First-principles data

CrNbN2 in P4/mmm by GGA-PBEsol → lowest zone-centre optic mode frequency (negative when imaginary) 55.15 cm⁻¹
Ba2TiSnO6 in Fm-3m, cubic, at 6 GPa by rigid-ion Morse (force field) → lowest zone-centre optic mode frequency (negative when imaginary) 131.8 cm⁻¹
Ge6SSe5 in C2/m, monoclinic by PET-OMat-S (machine-learned potential) → lowest zone-centre optic mode frequency (negative when imaginary) -114.3 cm⁻¹
ordered Ca0.5Sr0.5GeO3 in P4/mmm, tetragonal by PBE+D3(BJ) → lowest zone-centre optic mode frequency (negative when imaginary) 95.72 cm⁻¹
cubic antiperovskite Li3OCl by r²SCAN → lowest zone-centre optic mode frequency (negative when imaginary) 158.0 cm⁻¹
MgZnO2 in P3m1, -1% biaxial strain in the (0001) plane by PET-OMat-S (machine-learned potential) → lowest zone-centre optic mode frequency (negative when imaginary) 127.0 cm⁻¹
Hf3Ge3N8 in R3 by PET-OMat-S (machine-learned potential) → lowest zone-centre optic mode frequency (negative when imaginary) 67.08 cm⁻¹
ordered InSe0.5S0.5, 2D sheet by WC → lowest zone-centre optic mode frequency (negative when imaginary) 69.93 cm⁻¹
α-LiAlO2, +2.4% uniaxial strain along [1-100] by vdW-DF-C09 → lowest zone-centre optic mode frequency (negative when imaginary) 250.0 cm⁻¹
LiCuClBr in R3m, rhombohedral by GGA-PBE → lowest zone-centre optic mode frequency (negative when imaginary) 51.21 cm⁻¹
NaNbSe2 in P63/mmc, hexagonal, +2.4% biaxial strain in the (0001) plane by GGA-PBEsol → lowest zone-centre optic mode frequency (negative when imaginary) 39.25 cm⁻¹
trigonal Se in P3221, at 2 GPa by PBE+D3(BJ) → lowest zone-centre optic mode frequency (negative when imaginary) 137.7 cm⁻¹
chalcopyrite ZnGeAs2 in I-42d, +1% uniaxial strain along [001] by PET-OMat-S (machine-learned potential) → lowest zone-centre optic mode frequency (negative when imaginary) 70.69 cm⁻¹
ordered Ta0.5Nb0.5Ir in P4/mmm, tetragonal by MACE-MPA-0 (machine-learned potential) → lowest zone-centre optic mode frequency (negative when imaginary) 74.83 cm⁻¹
CrCdSTe in P3m1 by SevenNet-l3i5 (machine-learned potential) (remark: doubtful: it relaxed to a cell whose proportions differ from the given one's by over 8%) → lowest zone-centre optic mode frequency (negative when imaginary) 58.19 cm⁻¹
Na4IrO4 in I4/m, tetragonal, at 10 GPa by GGA-PBEsol → lowest zone-centre optic mode frequency (negative when imaginary) 157.0 cm⁻¹